DFT results

| crystal | case | method | remark | result |
|---|---|---|---|---|
| acidic Nb–O hydrolysis (cluster: NbO(OH)2-ONbO(OH)2, model for: Nb2O5, etchant: aq. H3O⁺) | with 3 extra water molecules treated explicitly, 1 mol L⁻¹ etchant, via hydrolysis | ωB97M-V/SMD//B3LYP-D4 | this method missed its lab check; includes the metal's uptake of water; the metal may hold too few waters; forms with a further bridge, which can be much lower, were left out | Gibbs energy of the reactant complex relative to the separated reactants (25 °C) -18.8 kJ/mol; Gibbs energy of the product complex relative to the separated reactants (25 °C) 34.7 kJ/mol |
| oxidation of the Si–Si bond in the silicon cluster model SiH$_{2}$(OH)-SiH(SiH$_{3}$)$_{2}$ by HO$_{2}$⁻ in aqueous solution | 3 more waters included explicitly, 1 mol dm⁻³ etchant, oxidation proceeds stepwise | r2SCAN-D4/SMD//B3LYP-D4 | this method missed its lab check | Gibbs energy of the reactant complex relative to the separated reactants (25 °C) -16.4 kJ/mol; Gibbs energy of the first transition state relative to the separated reactants (Si-O forms, 25 °C) 15.9 kJ/mol; Gibbs energy of the intermediate relative to the separated reactants (adduct, 25 °C) -7.2 kJ/mol; Gibbs energy of the second transition state relative to the separated reactants (Si-O forms, Si-Si breaks, O-O breaks and H transfer, 25 °C) -19.1 kJ/mol; Gibbs energy of the product complex relative to the separated reactants (25 °C) -514.7 kJ/mol |
| Si-N bond-breaking reaction in wet etching of silicon nitride by aqueous HF plus H$_{3}$O⁺ (cluster model Si(OH)F$_{2}$-NHSiH$_{3}$) | associative mechanism, 3 additional explicit waters, preformed etchant complex at 1 mol/L | ωB97M-V/C-PCM//B3LYP-D4 | this method missed its lab check | Gibbs energy of the reactant complex relative to the separated reactants (25 °C) 32.8 kJ/mol; Gibbs energy of the first transition state relative to the separated reactants (Si-F forms and 2 H transfers, 25 °C) 54.5 kJ/mol; Gibbs energy of the first intermediate relative to the separated reactants (adduct, 25 °C) 31.2 kJ/mol; Gibbs energy of the second intermediate relative to the separated reactants (adduct, 25 °C) -20.0 kJ/mol; Gibbs energy of the product complex relative to the separated reactants (25 °C) -52.9 kJ/mol |
| aqueous cleavage of the Si-O bond of Si(SiH3)3-OH (a cluster model of silicon) by HF2⁻ | 3 extra explicit H2O, [etchant] = 1 M, associative pathway | PBE0-D3(BJ)/SMD//B3LYP-D4 | this method missed its lab check | Gibbs energy of the reactant complex relative to the separated reactants (25 °C) 18.5 kJ/mol; Gibbs energy of the first transition state relative to the separated reactants (Si-F forms and 2 H transfers, 25 °C) 59.2 kJ/mol; Gibbs energy of the intermediate relative to the separated reactants (adduct, 25 °C) 49.7 kJ/mol; Gibbs energy of the product complex relative to the separated reactants (25 °C) 14.2 kJ/mol |
| oxidation of the Si–H bond in the silicon cluster model SiH(SiH$_{3}$)$_{2}$–H by ClO⁻ in aqueous solution | 3 more waters included explicitly, 1 mol dm⁻³ etchant, oxidation proceeds stepwise | r2SCAN-D4/SMD//B3LYP-D4 | this method missed its lab check | Gibbs energy of the reactant complex relative to the separated reactants (25 °C) 39.4 kJ/mol; Gibbs energy of the first transition state relative to the separated reactants (Si-O forms, 25 °C) 48.6 kJ/mol; Gibbs energy of the intermediate relative to the separated reactants (adduct, 25 °C) 44.6 kJ/mol; Gibbs energy of the second transition state relative to the separated reactants (H-O forms, Si-H breaks and O-Cl breaks, 25 °C) 51.4 kJ/mol; Gibbs energy of the product complex relative to the separated reactants (25 °C) -357.3 kJ/mol |
| cleavage of the In–P bond by HF in water for the In(OH)$_{2}$(H$_{2}$O)-PH$_{2}$ cluster model of InP | pathway with the entering group first bound to the metal, at 1 M etchant with 3 more explicit waters | LC-ωPBE-D3(BJ)/SMD//B3LYP-D4 | this method missed its lab check; includes the metal's uptake of water; the metal may hold too few waters | Gibbs energy of the reactant complex relative to the separated reactants (25 °C) -17.1 kJ/mol; Gibbs energy of the first transition state relative to the separated reactants (H transfer, 25 °C) 35.5 kJ/mol; Gibbs energy of the first intermediate relative to the separated reactants (with the bond whole and no new group other than water on the metal, 25 °C) 2.5 kJ/mol; Gibbs energy of the second intermediate relative to the separated reactants (with the bond whole and a new group other than water on the metal, 25 °C) -8.4 kJ/mol; Gibbs energy of the third transition state relative to the separated reactants (In-P breaks, 25 °C) 5.2 kJ/mol; Gibbs energy of the product complex relative to the separated reactants (25 °C) -2.9 kJ/mol |
| HF$_{2}$⁻-mediated Si–Ge bond scission in the SiGe model cluster SiH(SiH$_{3}$)$_{2}$-GeH$_{3}$ in water | 3 extra explicit H2O, [etchant] = 1 M, associative pathway | ωB97M-V/C-PCM//B3LYP-D4 | this method missed its lab check | Gibbs energy of the reactant complex relative to the separated reactants (25 °C) 37.3 kJ/mol; Gibbs energy of the first transition state relative to the separated reactants (Si-F forms, 25 °C) 59.5 kJ/mol; Gibbs energy of the intermediate relative to the separated reactants (adduct, 25 °C) 55.6 kJ/mol; Gibbs energy of the second transition state relative to the separated reactants (Si-Ge breaks and 2 H transfers, 25 °C) 108.8 kJ/mol; Gibbs energy of the product complex relative to the separated reactants (25 °C) -30.6 kJ/mol |
| the aqueous oxidation of the Si-Si bond of Si(OH)3-SiH3 (a cluster model of silicon) by HO2⁻ | 4 further explicit waters, etchant at 1 mol/L, multistep oxidation | PBE0-D3(BJ)/SMD//B3LYP-D4 | this method missed its lab check | Gibbs energy of the reactant complex relative to the separated reactants (25 °C) -20.3 kJ/mol; Gibbs energy of the first transition state relative to the separated reactants (Si-O forms, 25 °C) 26.8 kJ/mol; Gibbs energy of the intermediate relative to the separated reactants (adduct, 25 °C) 2.8 kJ/mol; Gibbs energy of the second transition state relative to the separated reactants (Si-O forms, Si-Si breaks, O-O breaks and H transfer, 25 °C) 21.0 kJ/mol; Gibbs energy of the product complex relative to the separated reactants (25 °C) -545.5 kJ/mol |